compound	symmetry	case	method	result	experiment
carbon dioxide	P4_2/mnm, tetragonal	-	r2SCAN	ρ 2.681 g/cm³; average nearest-neighbour interatomic distance 1.462 Å; lattice constant a 5.044 Å; unit cell dimension c 2.142 Å; closest interatomic contact involving carbon 1.462 Å	CO2 (solid, Pa-3): density 1.6 g/cm³ (solid CO2, low temperature)
rock-salt NbC	Fm-3m	-1.6% biaxial strain in the (001) plane	PBEsol	ρ 8.162 g/cm³; average nearest-neighbour interatomic distance 2.186 Å; shortest C–X distance (X in the first shell) 2.186 Å; maximum first-shell bond length around carbon 2.234 Å; perpendicular strain ε⊥ along the (001) normal 0.547 %	unstrained NbC (cubic, Fm-3m): density 7.82 g/cm³ (theoretical (fully dense))
Co4N	P-43m	-	PBE	ρ 7.914 g/cm³; average nearest-neighbour interatomic distance 1.765 Å; lattice constant a 3.742 Å; d_avg (Co site to first-shell neighbours) 1.765 Å	-
SMoO6	P4/mmm, tetragonal	-	PBE	ρ 4.070 g/cm³; average nearest-neighbour interatomic distance 1.701 Å; lattice constant a 4.971 Å; unit cell dimension c 3.698 Å; avg. NN distance at the S site (6 neighbors) 1.692 Å	-
Cu2AlB2	Cmmm	-	PBE	ρ 5.429 g/cm³; average nearest-neighbour interatomic distance 2.021 Å; lattice constant a 3.090 Å; lattice parameter b 10.12 Å; unit cell dimension c 3.439 Å; avg. NN distance at the Cu site (6 neighbors) 2.418 Å	-
Be2Zn2STe3	Cm, monoclinic	-	PBEsol	ρ 5.182 g/cm³; average nearest-neighbour interatomic distance 2.330 Å; lattice constant a 13.11 Å; lattice parameter b 4.012 Å; unit cell dimension c 6.965 Å; conventional unit-cell parameter β 99.55 degrees	-
ordered Sc0.75Ga0.25N	P4/mmm, tetragonal	-	PBEsol	ρ 4.993 g/cm³; average nearest-neighbour interatomic distance 2.170 Å; lattice constant a 3.135 Å; unit cell dimension c 8.817 Å; avg. NN distance at the Ga site (6 neighbors) 2.198 Å	-
Zr2HfO6	I4/mmm, tetragonal	-	r2SCAN	ρ 7.752 g/cm³; average nearest-neighbour interatomic distance 2.193 Å; lattice constant a 3.586 Å; unit cell dimension c 15.22 Å; avg. NN distance at the Hf site (8 neighbors) 2.187 Å	-